Ru(0001)-(2×2)-O (0.25 ML, hcp sites), reaction Ru(tmm)(CO)3 → Ru(tmm)(CO)2* + CO* (Ru(tmm)(CO)3 = tricarbonyl(trimethylenemethane)ruthenium), cell footprint 1.01 nm²
functional: optB88-vdW//r2SCAN+rVV10
remark: r2SCAN+rVV10 missed its lab check on barriers
activation barrier from the adsorbed state: 0.34 eV
apparent barrier (transition state vs. separated reactants): -2.15 eV